formula & space group & case & theory & remark & result \\
\hline
perovskite NaCoF$_{3}$ (100) surface & - & slab thickness = 11.2 Å & r²SCAN & not the ground state & specific surface energy 0.65 J/m^2 \\
ScGaAlInN4 & Pm & - & GGA-PBEsol & - & enthalpy of formation -0.86 eV/atom \\
LaAuZn$_{2}$ (001) surface & Cmcm, No. 63 & slab thickness = 6.8 Å & GGA-PBEsol & - & WF 3.95 eV \\
SnPb$_{5}$SeTe$_{2}$S$_{3}$ & Pm, No. 6 & - & HSE & - & average nearest-neighbor distance around Te (CN = 6) 3.198 angstrom; average nearest-neighbor distance around S (CN = 6) 3.158 angstrom \\